DFT results

NH$_3$ adsorbed on (110)-oriented Mo precovered with ethylbenzene at 1.1 × 10¹⁴ molecules/cm², 1.75 nm² cell, PhEt: ethylbenzene
functional: rev-vdW-DF2
remark: this method missed its lab check on clean surfaces; the clean surface's cell may differ in width
change in adsorption energy from the clean surface (positive if weaker): 0.10 eV

H adatom on Ru(0001) precovered with 12.6 O atoms per nm², supercell area of 1.59 nm²
functional: RPBE//rev-vdW-DF2
remark: the same calculation in rev-vdW-DF2 missed its lab check on clean surfaces; the clean surface's cell may differ in width
change in adsorption energy from the clean surface (positive if weaker): 0.53 eV